DFT results

In-Ga-O in the amorphous phase (In:Ga at. ratio 3:1), O atom (bonded to 2 In and 1 Ga; 2.53 Å from the defect) at interstitial H (charge -1; as a hydroxyl; nearest metals In at 2.6 Å, In at 2.6 Å, In at 3.2 Å, Ga at 3.2 Å and In at 3.3 Å) by r2SCAN meta-GGA (remark: such values missed their lab check; a learned potential made the glass; it may ionize in a larger cell; metals trap two of the electrons, and in HSE06 such forms are almost never as stable as charge +1; the sign means little, as η is near 1) => C_Q (e²qQ/h) of ¹⁷O 4.28 MHz, quadrupole asymmetry parameter η 0.93
In-Ga-O in the amorphous phase (In:Ga at. ratio 2:1), O atom (bonded to 3 In; 3.73 Å from the defect) at an O vacancy holding two H (charge 0; as two H on metals; the missing O was bonded to 3 In and 1 Ga; nearest metals Ga at 1.9 Å, In at 2.2 Å, In at 2.3 Å, In at 2.5 Å and In at 3.4 Å) by LAK on r2SCAN geometries (remark: such values missed their lab check; a learned potential made the glass) => C_Q (e²qQ/h) of ¹⁷O -2.85 MHz
amorphous InGaZnO4 of low density (5.24 g/cm³), O atom (bonded to 1 In and 2 Zn; 2.81 Å from the defect) at an O vacancy (charge 0; the missing O was bonded to 2 Ga and 1 Zn; nearest metals Ga at 1.7 Å, Ga at 1.8 Å, Zn at 1.9 Å, Zn at 2.9 Å and Zn at 3.6 Å) by LAK on r2SCAN geometries (remark: such values missed their lab check; a learned potential made the glass) => C_Q (e²qQ/h) of ¹⁷O 4.37 MHz
amorphous oxide with a metal composition of In:Ga:Zn = 1:1:4, O atom (bonded to 2 In and 1 Ga; 3.14 Å from the defect) at an O vacancy (charge +2; the missing O was bonded to 1 In, 1 Ga and 1 Zn; nearest metals Ga at 1.9 Å, In at 2.1 Å, Zn at 2.3 Å, Zn at 3.2 Å and Zn at 3.3 Å) by LAK on r2SCAN geometries (remark: such values missed their lab check; a learned potential made the glass; includes a lasting rearrangement of the glass) => C_Q (e²qQ/h) of ¹⁷O 4.69 MHz
amorphous In-Ga-Zn oxide (In:Ga:Zn = 1:1:2), O atom (bonded to 2 In and 1 Ga; 2.78 Å from the defect) at interstitial H (charge -1; as a hydroxyl; nearest metals Zn at 2.3 Å, Zn at 2.4 Å, In at 2.5 Å, Ga at 2.6 Å and Ga at 2.8 Å) by r2SCAN meta-GGA (remark: such values missed their lab check; a learned potential made the glass; it may ionize in a larger cell; metals trap two of the electrons, and in HSE06 such forms are almost never as stable as charge +1) => C_Q (e²qQ/h) of ¹⁷O 4.80 MHz, quadrupole asymmetry parameter η 0.28
amorphous In-Zn oxide (In:Zn = 1:1), O atom (of a hydroxyl; neighbours Zn at 2.04 Å (which has 4 O), Zn at 2.12 Å (4 O), Zn at 2.21 Å (5 O); H at 0.972 Å; 0.97 Å from the defect) at interstitial H (charge -1; as a hydroxyl; nearest metals Zn at 2.4 Å, Zn at 2.6 Å, Zn at 2.7 Å, Zn at 2.7 Å and Zn at 2.9 Å) by HSE06 on r2SCAN geometries (remark: such values missed their lab check; a learned potential made the glass; it may ionize in a larger cell; metals trap two of the electrons, and in HSE06 such forms are almost never as stable as charge +1; includes a lasting rearrangement of the glass) => C_Q (e²qQ/h) of ¹⁷O -5.93 MHz, quadrupole asymmetry parameter η 0.77
amorphous oxide with a metal composition of In:Ga:Zn = 1:3:2, O atom (bonded to 2 In and 1 Ga at 1.86 to 2.27 Å), quenched structure 5, no defects by r2SCAN meta-GGA (remark: such values missed their lab check; a learned potential made the glass) => C_Q (e²qQ/h) of ¹⁷O 4.50 MHz, quadrupole asymmetry parameter η 0.58
amorphous In-Ga-Zn oxide (In:Ga:Zn = 1:3:6), O atom (bonded to 4 Zn; 3.35 Å from the defect) at an O vacancy holding one H (charge +1; as H on metal; the missing O was bonded to 1 Ga and 3 Zn; nearest metals Zn at 1.8 Å, Zn at 1.9 Å, Zn at 2.3 Å, Ga at 2.8 Å and Zn at 3.3 Å) by LAK on r2SCAN geometries (remark: such values missed their lab check; a learned potential made the glass) => C_Q (e²qQ/h) of ¹⁷O 1.00 MHz
Ga-Zn-O in the amorphous phase (Ga:Zn at. ratio 5:1), O atom (neighbours Ga at 1.88 Å (which has 5 O), Ga at 1.89 Å (4 O), Ga at 1.90 Å (4 O); 3.65 Å from the defect) at an O vacancy holding one H (charge +1; as H on metal; the missing O was bonded to 2 Ga and 1 Zn; nearest metals Ga at 1.9 Å, Ga at 2.0 Å, Ga at 3.2 Å, Ga at 3.3 Å and Zn at 3.5 Å) by LAK on r2SCAN geometries (remark: such values missed their lab check; a learned potential made the glass) => C_Q (e²qQ/h) of ¹⁷O 4.36 MHz, quadrupole asymmetry parameter η 0.78
amorphous oxide with a metal composition of In:Ga:Zn = 3:1:1, O atom (bonded to 2 In and 1 Ga; 3.28 Å from the defect) at an O vacancy holding one H (charge -1; as H on metal; the missing O was bonded to 2 In and 2 Zn; nearest metals Ga at 1.6 Å, In at 1.6 Å, Zn at 2.1 Å, Ga at 3.2 Å and Zn at 3.4 Å) by HSE06 on r2SCAN geometries (remark: such values missed their lab check; a learned potential made the glass; it may ionize in a larger cell; metals trap two of the electrons, and in HSE06 such forms are almost never as stable as charge +1) => C_Q (e²qQ/h) of ¹⁷O 2.27 MHz
amorphous oxide with a metal composition of In:Ga:Zn = 1:2:1, O atom (bonded to 1 In, 1 Ga and 1 Zn; 2.67 Å from the defect) at an O vacancy holding one H (charge -1; as H on metal; the missing O was bonded to 1 In and 2 Ga; nearest metals Ga at 1.9 Å, In at 2.5 Å, Ga at 2.7 Å, In at 3.0 Å and In at 3.6 Å) by LAK on r2SCAN geometries (remark: such values missed their lab check; a learned potential made the glass; metals trap two of the electrons, and in HSE06 such forms are almost never as stable as charge +1; includes a lasting rearrangement of the glass) => C_Q (e²qQ/h) of ¹⁷O 5.29 MHz
amorphous oxide with a metal composition of In:Ga:Zn = 2:2:1, O atom (bonded to 1 In, 1 Ga and 1 Zn at 1.82 to 2.20 Å), quenched structure 1, no defects by r2SCAN meta-GGA (remark: such values missed their lab check; a learned potential made the glass) => C_Q (e²qQ/h) of ¹⁷O -3.52 MHz, quadrupole asymmetry parameter η 0.43
amorphous oxide with a metal composition of In:Ga:Zn = 5:1:6, O atom (neighbours Zn at 2.07 Å (which has 5 O), In at 2.12 Å (5 O), Zn at 2.13 Å (4 O), In at 2.19 Å (5 O); 2.44 Å from the defect) at an O vacancy holding one H (charge +1; as H on metal; the missing O was bonded to 1 In and 3 Zn; nearest metals Zn at 1.8 Å, In at 2.1 Å, Zn at 2.4 Å, Zn at 2.4 Å and In at 3.6 Å) by r2SCAN meta-GGA (remark: such values missed their lab check; a learned potential made the glass) => C_Q (e²qQ/h) of ¹⁷O -2.98 MHz, quadrupole asymmetry parameter η 0.44
amorphous oxide with a metal composition of In:Ga:Zn = 10:1:1, O atom (bonded to 3 In at 2.10 to 2.12 Å), quenched structure 4, no defects by HSE06 on r2SCAN geometries (remark: such values missed their lab check; a learned potential made the glass) => C_Q (e²qQ/h) of ¹⁷O 5.18 MHz
In-Ga-O in the amorphous phase (In:Ga at. ratio 1:5), O atom (bonded to 1 In and 2 Ga; 3.90 Å from the defect) at interstitial H (charge -1; as a hydroxyl; nearest metals Ga at 2.5 Å, In at 2.6 Å, Ga at 2.7 Å, Ga at 3.0 Å and Ga at 3.1 Å) by LAK on r2SCAN geometries (remark: such values missed their lab check; a learned potential made the glass; metals trap two of the electrons, and in HSE06 such forms are almost never as stable as charge +1) => C_Q (e²qQ/h) of ¹⁷O 5.03 MHz
amorphous In-Ga-Zn oxide (In:Ga:Zn = 3:1:2), O atom (bonded to 3 In and 1 Zn; to 2 In and 1 Zn without the defect; 3.56 Å from the defect) at an O vacancy (charge 0; the missing O was bonded to 3 In and 1 Zn; nearest metals Zn at 1.6 Å, In at 1.9 Å, In at 2.5 Å, In at 2.9 Å and In at 3.1 Å) by r2SCAN meta-GGA (remark: such values missed their lab check; a learned potential made the glass; it may ionize in a larger cell) => C_Q (e²qQ/h) of ¹⁷O 2.04 MHz, quadrupole asymmetry parameter η 0.40
amorphous oxide with a metal composition of In:Ga:Zn = 2:1:2, O atom (bonded to 2 In and 2 Zn at 2.02 to 2.19 Å), quenched structure 2, no defects by HSE06 on r2SCAN geometries (remark: such values missed their lab check; a learned potential made the glass) => C_Q (e²qQ/h) of ¹⁷O 3.56 MHz
In-Zn-O in the amorphous phase (In:Zn at. ratio 1:2), O atom (bonded to 1 In and 2 Zn; to 2 In and 2 Zn without the defect; 3.48 Å from the defect) at interstitial H (charge -1; as a hydroxyl; nearest metals Zn at 2.3 Å, Zn at 2.4 Å, Zn at 2.5 Å, In at 2.8 Å and Zn at 3.0 Å) by r2SCAN meta-GGA (remark: such values missed their lab check; a learned potential made the glass; metals trap two of the electrons, and in HSE06 such forms are almost never as stable as charge +1) => C_Q (e²qQ/h) of ¹⁷O 3.50 MHz, quadrupole asymmetry parameter η 0.29
amorphous oxide with a metal composition of In:Ga:Zn = 2:1:1, O atom (bonded to 2 In and 2 Ga; 2.95 Å from the defect) at an O vacancy (charge 0; the missing O was bonded to 2 Ga and 1 Zn; nearest metals Ga at 1.4 Å, Ga at 1.5 Å, Zn at 2.1 Å, Ga at 2.8 Å and Ga at 3.7 Å) by HSE06 on r2SCAN geometries (remark: such values missed their lab check; a learned potential made the glass) => C_Q (e²qQ/h) of ¹⁷O 1.41 MHz
In-Zn-O in the amorphous phase (In:Zn at. ratio 5:1), O atom (bonded to 2 In and 1 Zn at 1.89 to 2.08 Å), quenched structure 2, no defects by r2SCAN with semicore states (remark: such values missed their lab check; a learned potential made the glass) => C_Q (e²qQ/h) of ¹⁷O -4.99 MHz
amorphous oxide with a metal composition of In:Ga:Zn = 1:4:1, O atom (bonded to 4 Ga at 1.97 to 2.12 Å), quenched structure 2, no defects by r2SCAN with semicore states (remark: such values missed their lab check; a learned potential made the glass) => C_Q (e²qQ/h) of ¹⁷O 4.13 MHz
In-Ga-O in the amorphous phase (In:Ga at. ratio 1:1), O atom (bonded to 1 In and 2 Ga; 3.15 Å from the defect) at an O vacancy holding one H (charge +1; as H on metal; the missing O was bonded to 1 In and 2 Ga; nearest metals Ga at 1.7 Å, In at 2.2 Å, Ga at 2.8 Å, In at 3.4 Å and Ga at 3.6 Å) by HSE06 on r2SCAN geometries (remark: such values missed their lab check; a learned potential made the glass; includes a lasting rearrangement of the glass) => C_Q (e²qQ/h) of ¹⁷O 4.28 MHz
Ga2O3 in the amorphous state, O atom (bonded to 3 Ga; 3.17 Å from the defect) at an O vacancy holding one H (charge +1; as H on metal; the missing O was bonded to 3 Ga; nearest metals Ga at 1.7 Å, Ga at 2.5 Å, Ga at 2.6 Å, Ga at 3.6 Å and Ga at 3.6 Å) by LAK on r2SCAN geometries (remark: such values missed their lab check; a learned potential made the glass; includes a lasting rearrangement of the glass) => C_Q (e²qQ/h) of ¹⁷O -5.57 MHz
In-Zn-O in the amorphous phase (In:Zn at. ratio 2:1), O atom (bonded to 3 In and 1 Zn at 1.91 to 2.21 Å), quenched structure 2, no defects by HSE06 on r2SCAN geometries (remark: such values missed their lab check; a learned potential made the glass) => C_Q (e²qQ/h) of ¹⁷O 3.53 MHz
amorphous oxide with a metal composition of In:Ga:Zn = 4:2:3, O atom (bonded to 2 In and 2 Zn; 2.92 Å from the defect) at an O vacancy holding one H (charge +1; as H on metal; the missing O was bonded to 3 In and 1 Zn; nearest metals In at 2.1 Å, In at 2.3 Å, Zn at 2.4 Å, In at 2.7 Å and Zn at 3.1 Å) by LAK on r2SCAN geometries (remark: such values missed their lab check; a learned potential made the glass) => C_Q (e²qQ/h) of ¹⁷O -3.28 MHz
In2O3 in the amorphous state, O atom (neighbours In at 2.09 Å (which has 4 O), In at 2.12 Å (5 O), In at 2.20 Å (7 O), In at 2.54 Å (5 O); 2.68 Å from the defect) at interstitial H (charge -1; as H on metal; nearest metals In at 1.9 Å, In at 1.9 Å, In at 2.7 Å, In at 2.7 Å and In at 3.4 Å) by LAK on r2SCAN geometries (remark: such values missed their lab check; a learned potential made the glass; usually not the lowest form at this charge; includes a lasting rearrangement of the glass) => C_Q (e²qQ/h) of ¹⁷O 1.93 MHz, quadrupole asymmetry parameter η 0.42
Ga-Zn-O in the amorphous phase (Ga:Zn at. ratio 2:1), O atom (bonded to 3 Ga and 1 Zn at 1.90 to 2.16 Å), quenched structure 2, no defects by r2SCAN with semicore states (remark: such values missed their lab check; a learned potential made the glass) => C_Q (e²qQ/h) of ¹⁷O -1.90 MHz
amorphous oxide with a metal composition of In:Ga:Zn = 2:1:3, O atom (bonded to 2 In and 1 Zn; 3.09 Å from the defect) at interstitial H (charge -1; as H on metal; nearest metals Zn at 1.6 Å, Zn at 1.9 Å, Zn at 2.1 Å, Zn at 2.3 Å and Zn at 3.0 Å) by HSE06 on r2SCAN geometries (remark: such values missed their lab check; a learned potential made the glass; usually not the lowest form at this charge) => C_Q (e²qQ/h) of ¹⁷O 4.42 MHz
In-Ga-O in the amorphous phase (In:Ga at. ratio 1:2), O atom (bonded to 1 In and 2 Ga; 3.22 Å from the defect) at an O vacancy (charge +2; the missing O was bonded to 4 Ga; nearest metals Ga at 2.1 Å, Ga at 2.1 Å, Ga at 2.1 Å, Ga at 2.2 Å and Ga at 3.3 Å) by r2SCAN meta-GGA (remark: such values missed their lab check; a learned potential made the glass) => C_Q (e²qQ/h) of ¹⁷O 4.57 MHz, quadrupole asymmetry parameter η 0.26
amorphous In-Ga-Zn oxide (In:Ga:Zn = 4:1:1), O atom (bonded to 2 In and 1 Ga at 1.86 to 2.14 Å), defect-free, quenched sample 4 by r2SCAN meta-GGA (remark: such values missed their lab check; a learned potential made the glass) => C_Q (e²qQ/h) of ¹⁷O 5.41 MHz, quadrupole asymmetry parameter η 0.15
amorphous In-Zn oxide (In:Zn = 1:3), O atom (bonded to 2 In and 2 Zn at 1.92 to 2.18 Å) (the lower in coupling of 2 such), defect-free, quenched sample 1 by r2SCAN meta-GGA (remark: such values missed their lab check; a learned potential made the glass; the sign means little, as η is near 1) => C_Q (e²qQ/h) of ¹⁷O 0.96 MHz, quadrupole asymmetry parameter η 0.91
Ga-Zn-O in the amorphous phase (Ga:Zn at. ratio 1:2), O atom (bonded to 4 Zn; 3.66 Å from the defect) at interstitial H (charge +1; as a hydroxyl; nearest metals Zn at 2.5 Å, Zn at 2.7 Å, Zn at 2.8 Å, Ga at 2.8 Å and Ga at 3.1 Å) by HSE06 on r2SCAN geometries (remark: such values missed their lab check; a learned potential made the glass; includes a lasting rearrangement of the glass) => C_Q (e²qQ/h) of ¹⁷O 1.99 MHz